DFT results

B3LYP-D4/C-PCM with no outer waters predicts that [Ca(C5H7O2)(H2O)5]+ in aqueous media (pentagonal bipyramidal, singlet, ligand bound by 2 carbonyl O; ligand, in any protonation state: acetylacetonate) has a bond length from Ca to the ligand's carbonyl O of 2.331 Å, a shortest bond length from Ca to water of 2.412 Å and a longest bond length from Ca to water of 2.463 Å.